A neutral oxygen-site vacancy (next to 2 Ru) in rhombohedral Ba<sub>4</sub>TaRu<sub>3</sub>O<sub>12</sub> (barium tantalum ruthenium oxide) (R-3m) (40-atom cell, chemical potentials of the pure elements) was studied in r2SCAN+D3(BJ) (remark: doubtful: it includes the strain energy of another functional's geometry), where its defect formation enthalpy ΔH<sub>f</sub> equals 3.74 eV.
Within r2SCAN meta-GGA, the neutral oxygen self-interstitial in orthorhombic C1 O1 Zr4 (Pnc2) (cell size N<sub>atoms</sub> = 24) is found to have a largest displacement of a host atom of 0.045 angstrom.